Simulation summary

Formula  Symmetry  System  Method  Remark  Result
monoclinic Tl2RuCl2Br4  C2/m  under biaxial strain of -1.5% in the (010) plane  SOGGA  -  density of states within about 0.2 eV of the Fermi level 0.531 states/eV per atom; spin polarisation near the Fermi level -81.06 %; largest spin moment on one atom 1.252 μB; energy relative to the unstrained cell 1.277 meV/atom; mean in-plane stress, positive in tension -0.468 GPa
B2 IrAl  Pm-3m  +1.5% uniaxial strain along [001], other dimensions held  PBEsol  doubtful: the average over energy may be far from the value at the Fermi level itself, and can even change the other way  density of states within about 0.2 eV of the Fermi level 0.343 states/eV per atom
orthorhombic Y2FeNiGe4  Amm2  -  r2SCAN  -  density of states within about 0.2 eV of the Fermi level 0.562 states/eV per atom; shear modulus (Hill average) 34.60 GPa; Young's modulus (Hill average) 93.98 GPa; Poisson's ratio (Hill average) 0.358; longitudinal speed of sound in a polycrystal 4.786 km/s; transverse speed of sound in a polycrystal 2.250 km/s
TiMo2Al2  P4/mbm  -  MS-PBEl  -  density of states within about 0.2 eV of the Fermi level 0.338 states/eV per atom
CrB-type NbB  Cmcm  -  AM05  -  density of states within about 0.2 eV of the Fermi level 0.244 states/eV per atom; mean Fermi velocity 5.898 10⁵ m/s
fluorite-type PbO2  -  -  HSE06  -  density of states within about 0.2 eV of the Fermi level 0.181 states/eV per atom; mean Fermi velocity 2.132 10⁵ m/s
cubic TiTaW4  F-43m  -  r2SCAN  -  density of states within about 0.2 eV of the Fermi level 0.473 states/eV per atom
V2RhPt  Cmmm  -  TM  -  density of states within about 0.2 eV of the Fermi level 0.881 states/eV per atom; mean Fermi velocity 4.106 10⁵ m/s
tetragonal Y3Cu2Au  P4/mmm  -  HSE06  -  density of states within about 0.2 eV of the Fermi level 0.467 states/eV per atom
tetragonal Zr2TiC2  P4/mbm  -  OFR2  -  density of states within about 0.2 eV of the Fermi level 0.816 states/eV per atom
Sc2Rh4Au2B  I4/mmm  -  r2SCAN+SOC  -  density of states within about 0.2 eV of the Fermi level 0.436 states/eV per atom
orthorhombic AgScInAl  Pmmm  same cell size and shape as MgScInAl  PBEsol  -  density of states within about 0.2 eV of the Fermi level 0.567 states/eV per atom; mean Fermi velocity 5.919 10⁵ m/s
monoclinic MoNb2Si3Ge3  C2  -  PBEsol  -  density of states within about 0.2 eV of the Fermi level 0.342 states/eV per atom
monoclinic NbWMoSe6  Cm  under biaxial strain of -3% in the (010) plane  r2SCAN  -  density of states within about 0.2 eV of the Fermi level 0.392 states/eV per atom
tetragonal Y2AuPt3  P4mm  same cell size and shape as Y2AuAg3  r2SCAN  doubtful  density of states within about 0.2 eV of the Fermi level 0.412 states/eV per atom
trigonal Nb2Ta4Mo3  P-3m1  same cell size and shape as Nb2W4Mo3  MS-B86bl  -  density of states within about 0.2 eV of the Fermi level 0.838 states/eV per atom